Computed values

N on Si's site near the interface of SiO2 on Si(001), 2.8 Å into the Si from interface 1 / r²SCAN (remark: one site in one model; shallow levels aren't counted; includes a wider rearrangement of the stack) / thermodynamically stable charge state with the Fermi level at the Si valence band maximum: 0.00 e / most stable charge state for a Fermi level at the Si conduction-band edge: -1 e